{"formula": "GaIrV₆", "sg": "F4₁32, cubic", "case": "superlattice with 2/2 periodicity", "xc": "DFT-PBEsol", "V/N [Å³ per atom]": 13.1}
{"formula": "GdSi₂Zn₂", "sg": "I4/mmm, tetragonal", "xc": "MACE-MPA-0 (machine-learned potential)", "V/N [Å³ per atom]": 17.5}
{"formula": "AsB₂P", "sg": "Pmc2₁, orthorhombic", "xc": "hybrid DFT (HSE06)", "V/N [Å³ per atom]": 12.5}
{"formula": "Si2SnGe", "sg": "P-4m2", "case": "2 + 2 superlattice", "xc": "DFT (r2SCAN)", "V/N [Å³ per atom]": 24.2}
{"formula": "LuS₄Ta", "sg": "P2/m, monoclinic", "xc": "BEEF-vdW", "V/N [Å³ per atom]": 24.4}
{"formula": "LuN₂Ta", "sg": "P6₃/mmc, hexagonal", "xc": "MACE-MPA-0 (machine-learned potential)", "V/N [Å³ per atom]": 11.5}
{"formula": "CdMgTe₂", "sg": "P6̄m2, hexagonal", "case": "superlattice with 2/2 periodicity", "xc": "hybrid DFT (HSE06)", "V/N [Å³ per atom]": 27.3}
{"formula": "BaGe₂Ni₂Si₂SrZn₂", "sg": "C222, orthorhombic", "case": "superlattice with 1/1 periodicity", "xc": "hybrid DFT (HSE06)", "V/N [Å³ per atom]": 19.2}